Computed values

## tI-Na₂ZnSn₅
DFT-PBE results
density ρ: 4.97 g/cm^3
energy relative to competing phases: -19 meV atom⁻¹
cohesive energy of the solid: 2.53 eV per atom

## Ti₃ZnC [Pm3̄m]
DFT-r2SCAN results
shear elastic modulus: 116.7 GPa
modulus of elasticity: 282 GPa